DFT results

| Formula | System | Theory | Remark | Specific resistance (resistance × area) [fΩ m²] | Mean electron reflection probability [%] | Landauer conductance per unit area [×10¹⁵ S/m²] |
|---|---|---|---|---|---|---|
| Σ3 (110) twist grain boundary in fcc Ir | - | PBEsol+SOC + Landauer transport | the same calculation in r2SCAN missed its lab check; may not be converged | 0.635 | 55.0 | 0.8656 |
| bcc W(110)/Si/bcc W(110) junction with 3.5 Si atoms per nm² | sequence from the lowest layer up, close-packed atomic rows parallel to each other | r2SCAN + Landauer transport | this method missed its lab check on sharp joins of pure metals; an idealized interface | 0.909 | 42.1 | 0.4634 |
| face-centred cubic Cu(111) / N / face-centred cubic Cu(111) stack with N at 3 × 10¹⁴ cm⁻² | stack given from the bottom upwards, close-packed rows parallel, two leads in alignment | LAK + Landauer transport | the same calculation in r2SCAN missed its lab check on sharp joins of pure metals; an idealized interface | 0.560 | 38.5 | 0.6875 |
| Σ9(114)[1-10] symmetric tilt GB in fcc Rh | - | r2SCAN + Landauer transport | this method missed its lab check | 0.409 | 49.2 | 1.203 |
| (1 1 10)[1-10] symmetric tilt GB in C11b-structure WSi2 | - | LAK + Landauer transport | the same calculation in r2SCAN missed its lab check on pure metals' clean boundaries; sensitive to the cell, as the crystal has few channels | 9.44 | 56.8 | 0.06020 |
| the (10-16)[1-210] symmetric tilt grain boundary in hcp Re | - | PBEsol + Landauer transport | the same calculation in r2SCAN missed its lab check; may depend on the cell's size; the boundary changed form in its last relaxation | 1.19 | 63.9 | 0.5375 |
| Σ13 (431)[-111] symmetric tilt grain boundary in CsCl-type NiAl | - | PBEsol + Landauer transport | the same calculation in r2SCAN missed its lab check on pure metals' clean boundaries | 0.822 | 46.2 | 0.5625 |